The (100) facet of SnBa₂Sb₃ in #62 was studied in r2SCAN+rVV10, where its work function equals 3.7 eV.